Simulation summary

According to r²SCAN on HSE06 geometries, the (H_i–Nb_Zr) defect complex in monoclinic zirconium oxide (charge -1, spin 1/2, about C1 symmetry, nucleus: O with 3 Zr at 2.13 to 2.23 Å and 1 Nb at 2.24 Å, 2.24 Å from the atom with the most spin) has a quadrupole coupling eQVzz/h of ¹⁷O of -1.29 MHz and a net spin on the atom (in its Voronoi cell) of 0.026 electrons.

At the r²SCAN on HSE06 geometries level, the (Nb_Hf–C_O) defect complex in monoclinic hafnium dioxide (space group P2_1/c) (charge 0, spin 1/2, on the O site with 4 Hf at a mean 2.20 Å, about C1 symmetry, nucleus: O with 3 Hf at 2.12 to 2.26 Å and 1 Nb at 2.30 Å, 2.61 Å from the atom with the most spin) (remark: this charge is never the stable one) shows a quadrupole coupling eQVzz/h of ¹⁷O of -1.46 MHz and a net spin on the atom (in its Voronoi cell) of 0.031 electrons.

At the r²SCAN on HSE06 geometries level, the (Zr_Al–La_Al) defect complex in sapphire (aluminium oxide) (charge -1, spin 1, about C1 symmetry, nucleus: O with 2 Al at 1.73 to 1.82 Å, 1 Zr at 2.09 Å and 1 La at 2.40 Å, 2.09 Å from the atom with the most spin) shows a quadrupole coupling eQVzz/h of ¹⁷O of -2.03 MHz and a net spin on the atom (in its Voronoi cell) of 0.093 electrons.

At the r²SCAN on HSE06 geometries level, the (Na_Mg–N_O) defect complex in periclase (magnesia) (charge +1, spin 1/2, about Cs symmetry, nucleus: O with 1 N at 1.46 Å and 4 Mg at 2.01 to 2.26 Å, 1.46 Å from the atom with the most spin) (remark: this charge is never the stable one) shows a quadrupole coupling eQVzz/h of ¹⁷O of -13.4 MHz and a net spin on the atom (in its Voronoi cell) of 0.109 electrons.